DFT results

a mean-field microkinetic model on rev-vdW-DF2 (worse than guessing on published processes) gives thermal ALD cycle IrCl3/purge/O2/purge/H2/purge for Ir growth on Ir(111) (doses: 10 Pa for 2 s then 100 Pa for 10 s then 100 Pa for 10 s, with 5 s purges) (remark: this model missed its lab check; no growth of Ir; that may be false, as this functional puts deposition too far uphill; growth may be false, as a reactant would probably just condense; a gap in growth may be false, as a full layer can jam in the model) a net Ir growth per cycle at 200 °C of 0.094 atoms/nm².